Computed values

C on Al's site next to N on O's site in alpha-Al2O3 (R-3c) (charge 0) was studied in r²SCAN (remark: such values missed their lab check, which had only other elements), where its Al 2p XPS binding energy shift from the pristine host (initial-state approximation, one atom 2.3 Å away from the defect center) equals -0.03 eV, its initial-state Al 2p BE shift vs. pristine bulk (one atom at 2.5 Å from the defect center, lower-valued of 2 distinct environments there) equals -0.18 eV, its initial-state chemical shift of the aluminum 2p binding energy, referenced to the perfect lattice, for the atom with the higher value of 2 distinct kinds lying 2.5 Å from the centre of the defect equals 0.09 eV, its Al 2p XPS binding energy shift from the pristine host (initial-state approximation, one atom 3.5 Å away from the defect center) equals -0.84 eV, its Al 2p XPS binding energy shift from the pristine host (initial-state approximation, one atom 3.8 Å away from the defect center) equals -0.50 eV and its Al 2p XPS binding energy shift from the pristine host (initial-state approximation, one atom 4.2 Å away from the defect center) equals -0.54 eV.
Within r²SCAN, Cd_Al in 2H-aluminum nitride (net charge -1 e) (remark: such values missed their lab check, which had only other elements) is found to have an average initial-state Al 2p core-level shift (CLS, binding-energy scale) from pristine bulk for 8 atoms in the shell 3.1 Å from the defect center, lower in value of the shell's 2 environments of -0.64 eV and an Al 2p BE(defective) − BE(pristine), initial state only, 4-atom mean for the higher-valued of 2 kinds of site at 3.1 Å from the defect centre of -0.56 eV.